Computed values

Compound & System & Method & Remark & Result \\
\hline
β-Si$_{3}$N$_{4}$(0001) with mixed NH$_{2}$ (6.0 per nm²) and NH (6.0 per nm²) termination & reaction N-H* + N-SiH2I* → (N)2SiH2* + HI (later ligand exchange; following N-H* + SiH2I2 → N-SiH2I* + HI; the grafted Si is bonded to one NH of the surface), slab model with a 1.50 nm² lateral cell & HSE06-D3(BJ)//r2SCAN+rVV10 & not checked against measurements & overall reaction energy, products separated 1.12 eV; surface reaction energy excluding product desorption -0.06 eV; energy required to desorb the gaseous product 1.19 eV \\
the reaction TaH(Cp)* → Ta(Cp)* + H* on N-terminated ε-TaN(10-11) & - & rev-vdW-DF2 & this method puts whole depositions too far uphill & reaction energy relative to isolated adsorbed species, without coadsorbate interactions -0.08 eV \\
a-ZrO$_{2}$ & reaction Zr-O + H2 → Zr-H + H-O of one molecule with one Zr-O bond, single typical site: bond length 2.02 Å, Zr under attack with 7 O neighbors, departing O with 3 Zr neighbors and angles to the bond of 107° and 145° & r2SCAN on r2SCAN+rVV10 geometries & the same calculation in r2SCAN+rVV10 missed its lab check on reaction energies; a learned potential made the glass; other bonds change too; the search is unsure in glasses with a metal; the attacked bond doesn't fully break & ΔE$_{r}$ with respect to the isolated gas molecule and the empty glass host (exothermic if < 0) 1.38 eV \\
reaction Sc(Me-amd)2* → Sc(CH3NC(CH3)NCH2)(Me-amd)* + H* on Al/Sc-terminated Al3Sc(111) & Me-amd: N,N'-dimethylacetamidinate & optB88-vdW//rev-vdW-DF2 & this method puts whole depositions too far uphill & reaction energy relative to isolated adsorbed species, without coadsorbate interactions 0.01 eV \\
reaction cyclo[C(CH2CH3)CH2CH2CHCH]* → EtCpH* + H* on Rh(111) & EtCpH: 1-ethylcyclopentadiene & optB88-vdW//rev-vdW-DF2 & not checked against measurements & reaction energy relative to isolated adsorbed species, without coadsorbate interactions -0.34 eV \\
*SiFCH$_{3}$ → *CH$_{3}$ + *SiF on the Si-terminated (112) facet of tetragonal-phase MoSi$_{2}$ & - & RPBE//rev-vdW-DF2 & not checked against measurements; the surface itself rearranges & reaction energy relative to isolated adsorbed species, without coadsorbate interactions -0.16 eV \\
amorphous HfO$_{2}$ surface bearing 6.7 OH groups per nm² & reaction MoOF4 → MoOF3* + F*, 1.19 nm² of surface per supercell & optB88-vdW//r2SCAN+rVV10 & not checked against measurements; one patch of a glass that a learned potential made; other bonds change too & reaction energy to the adsorbed products, relative to the separated reactants -2.07 eV \\
dissociation of adsorbed Ni(CH$_{2}$CHCH$_{2}$)$_{2}$ into adsorbed Ni(CH$_{2}$CHCH$_{2}$)(CH$_{2}$CHCH) and H on the Ni/Si-terminated NiSi(111) surface & - & rev-vdW-DF2 & this method puts whole depositions too far uphill & reaction energy relative to isolated adsorbed species, without coadsorbate interactions -0.70 eV \\
Si$_{0.5}$Ge$_{0.5}$(100)-(2×1), with one Cl on each dimer atom & etch step (*Ge)2GeCl2 → the surface without it + GeCl2(g) (GeCl2 leaving; once the site has reacted with 1 Cl2), at a site where one Ge atom starts bonded to Cl at 2.14, Cl at 2.25, Ge at 2.43, Ge at 2.53 Å, 1.22 nm² cell & HSE06-D3(BJ)//r2SCAN+rVV10 & not checked against measurements; includes the strain of a crowded layer; one random arrangement of the alloy & reaction energy excluding product desorption 0.59 eV \\
hydrogenated amorphous silicon carbon nitride (SiCN:H) with 21 at.% H (model composition Si$_{46}$N$_{32}$C$_{26}$H$_{28}$) & reaction Si-C + HF → Si-F + H-C of one molecule with one Si-C bond, single typical site: bond length 1.91 Å, Si under attack with 2 N and 2 C neighbors, departing C with 1 H and 3 Si neighbors and angles to the bond of 97°, 112° and 127° & r2SCAN on r2SCAN+rVV10 geometries & the same calculation in r2SCAN+rVV10 missed its lab check on reaction energies; the glass is a bond-switching model; this glass's gap and easiest reactions may be those of defects & ΔE$_{r}$ with respect to the isolated gas molecule and the empty glass host (exothermic if < 0) 0.59 eV \\
elementary step CH$_{3}$CHCH$_{2}$* → CH$_{2}$CHCH$_{2}$* + H* on the Si-terminated (011) surface of MnP-type RhSi (axes b < a < c) & - & optB88-vdW//rev-vdW-DF2 & not checked against measurements & reaction energy relative to isolated adsorbed species, without coadsorbate interactions 0.02 eV \\
amorphous TiO$_{2}$ surface bearing 4.1 OH groups per nm² & reaction [C4H10O3P]H* + HfCl4 → [C4H10O3P]HfCl3* + HCl at a full inhibitor layer of butylphosphonic acid (bound by BuPO3H2 + OH* → PC4H10O3* + H2O; 3.4 per nm²), 1.46 nm² of surface per supercell & rev-vdW-DF2//r2SCAN+rVV10 & not checked against measurements; one patch of a glass that a learned potential made & ΔE$_{r}$ for non-interacting reactants going to non-interacting products -0.55 eV \\